According to r2SCAN, triclinic Li$_2$ReBr$_4$Cl$_2$ (P$\bar{1}$) (remark: not the ground state; doubtful: it includes the strain energy of another functional's geometry) has an energy of mixing from Li2ReCl6 and Li2ReBr6 in the R-3 structure of 2.865 meV/atom.